DFT results

Bi4GeTe7 (P-3m1, no. 164), ε_biax = -0.5% in the (0001) plane by rev-vdW-DF2 → volume 33 Å^3/atom